Simulation summary

Calculations on the third transition state in the aqueous cleavage of the Si-Si bond of SiH2(OH)-SiH2PH2 (a cluster model of phosphorus-doped silicon) by HF2⁻ (3 further explicit waters, etchant at 1 mol/L, associative path; at this point: 3 H transfers) with ωB97M-V/SMD//B3LYP-D4 yield an intrinsic atomic orbital (IAO) charge on the Si center of 1.41 e and an IAO charge on the leaving Si of 0.01 e.

With ωB97M-V/SMD//B3LYP-D4, we obtain for the third transition state in the aqueous cleavage of the Si-H bond of SiH3-H by OH⁻ (3 further explicit waters, etchant at 1 mol/L, associative path; at this point: H transfer) an intrinsic atomic orbital (IAO) charge on the Si center of 1.01 e and an IAO charge on the leaving H of -0.43 e.

With ωB97M-V/SMD//B3LYP-D4, we obtain for the intermediate in the aqueous cleavage of the Si-Si bond of SiH2(OH)-SiH(SiH3)2 (a cluster model of silicon) by water (3 further explicit waters, in pure water, direct path with no adduct; at this point: with the bond broken and a new group on the center) an intrinsic atomic orbital (IAO) charge on the Si center of 1.39 e and an IAO charge on the leaving Si of -0.38 e.

With ωB97M-V/SMD//B3LYP-D4, we obtain for the second transition state in the aqueous cleavage of the Si-Si bond of SiH2-Si on an edge of a ten-atom cage cut from silicon and capped with H, as on a (100) face (a cluster model of silicon) by F⁻ (3 further explicit waters, etchant at 1 mol/L, direct path with no adduct; at this point: Si-O forms and H transfer) an intrinsic atomic orbital (IAO) charge on the Si center of 0.93 e, an IAO charge on the leaving Si of -0.21 e and a Wiberg bond index of the forming Si–O bond of 0.37.

Calculations on the second intermediate in the aqueous cleavage of the Si-Si bond of SiH2(OH)-SiF3 (a cluster model of silicon) by F⁻ (3 further explicit waters, etchant at 1 mol/L, associative path; at this point: with the bond broken and a new group on the center) with ωB97M-V/SMD//B3LYP-D4 yield an intrinsic atomic orbital (IAO) charge on the Si center of 1.44 e, an IAO charge on the leaving Si of 0.96 e and a Si-F Wiberg bond order (new bond) of 0.59.

Calculations on the second intermediate in the aqueous cleavage of the Si-H bond of Si(AsH2)(SiH3)(OH)-H (a cluster model of silicon with arsenic) by OH⁻ (3 further explicit waters, etchant at 1 mol/L, associative path; at this point: with the bond broken and a new group on the center) with ωB97M-V/SMD//B3LYP-D4 yield an intrinsic atomic orbital (IAO) charge on the Si center of 1.16 e and an IAO charge on the leaving H of -0.52 e.

Calculations on the second intermediate in the aqueous cleavage of the Si-Si bond of SiH2(OH)-SiH2OH (a cluster model of silicon) by F⁻ (3 further explicit waters, etchant at 1 mol/L, associative path; at this point: with the bond broken and a new group on the center) with ωB97M-V/SMD//B3LYP-D4 yield an intrinsic atomic orbital (IAO) charge on the Si center of 1.43 e, an IAO charge on the leaving Si of 0.25 e and a Si-F Wiberg bond order (new bond) of 0.58.

With ωB97M-V/SMD//B3LYP-D4, we obtain for the third transition state in the aqueous cleavage of the Si-Ge bond of Si(GeH3)2F-GeH3 (a cluster model of SiGe) by OH⁻ (3 further explicit waters, etchant at 1 mol/L, associative path; at this point: H transfer) an intrinsic atomic orbital (IAO) charge on the Si center of 1.17 e and an IAO charge on the leaving Ge of -0.14 e.

With ωB97M-V/SMD//B3LYP-D4, we obtain for the second intermediate in the aqueous cleavage of the Si-Si bond of Si(SiH3)2(OH)-SiH3 (a cluster model of silicon) by F⁻ (2 further explicit waters, etchant at 1 mol/L, associative path; at this point: with the bond broken and a new group on the center) an intrinsic atomic orbital (IAO) charge on the Si center of 1.10 e, an IAO charge on the leaving Si of -0.21 e and a Si-F Wiberg bond order (new bond) of 0.58.

With ωB97M-V/SMD//B3LYP-D4, we obtain for the second intermediate in the aqueous cleavage of the Si-C bond of Si(OH)3-CH2SiH3 (a cluster model of SiC or SiCO) by H3PO4 (3 further explicit waters, etchant at 1 mol/L, dissociative path; at this point: with the bond broken and nothing in its place) an intrinsic atomic orbital (IAO) charge on the Si center of 1.87 e and an IAO charge on the leaving C of -0.89 e.

Calculations on the 3rd TS of Si-Ge scission in SiGe wet etching (etchant NH3, water solvent, cluster model Si(GeH3)(OH)2-GeH3) (3 further explicit waters, etchant at 1 mol/L, associative path; at this point: H transfer) with ωB97M-V/SMD//B3LYP-D4 yield an intrinsic atomic orbital (IAO) charge on the Si center of 1.49 e and an IAO charge on the leaving Ge of -0.15 e.

Calculations on the fourth transition state in the aqueous cleavage of the Si-Si bond of Si(OH)F2-SiH3 (a cluster model of silicon) by HF2⁻ (3 further explicit waters, etchant at 1 mol/L, associative path; at this point: H transfer) with ωB97M-V/SMD//B3LYP-D4 yield an intrinsic atomic orbital (IAO) charge on the Si center of 2.08 e and an IAO charge on the leaving Si of -0.28 e.